Calculated properties

At the r²SCAN level, Pt$_{2}$CuGa (P4/mmm) shows a magnetization M of 0.0 Bohr magnetons per atom.

At the r²SCAN level, ZrNiGa$_{2}$ (I4mm) shows a magnetization M of 0.0 Bohr magnetons per atom.

At the r²SCAN level, YNiP (P6$_{3}$/mmc) shows a magnetization M of 0.0 Bohr magnetons per atom.

At the r²SCAN level, Pd2GaAl (R-3) shows a magnetization M of 0.0 Bohr magnetons per atom.

At the r²SCAN level, Li2CaSiO4 (I-42m) shows a magnetization M of 0.0 Bohr magnetons per atom.

According to HSE06+D3, monoclinic ScOF (P21/c) has a magnetization M of 0.0 Bohr magnetons per atom.

At the r²SCAN level, PmPdAs (P63/mmc) (remark: 4f moments left out) shows a magnetization M of 0.0 Bohr magnetons per atom.

According to PBE, ScIrAs (P$\bar{6}$2m) has a magnetization M of 0.0 Bohr magnetons per atom.